DFT results

alpha-alumina, Cr_Al defect, charge 0, spin 3/2, about C3 symmetry, nucleus: Al with 6 O at 1.85 to 1.97 Å, 2.8 Å from the atom with the most spin, mean of 3 alike by PBEsol on HSE06 geometries (remark: the isotropic part lacks core polarization) => isotropic ²⁷Al hyperfine coupling a 4.79 MHz, axial ²⁷Al hyperfine coupling b (A∥ = a + 2b) 0.91 MHz
wurtzite aluminum nitride in P6₃mc, hexagonal, Oᵢ defect, charge -1, spin 1/2, about Cs symmetry, nucleus: Al with 1 O at 1.73 Å and 3 N at 1.88 Å, 3.14 Å from the atom with the most spin by DFT-HSE06 (remark: this charge is never the stable one; the isotropic part lacks core polarization) => isotropic ²⁷Al hyperfine coupling a -8.75 MHz, axial ²⁷Al hyperfine coupling b (A∥ = a + 2b) 1.03 MHz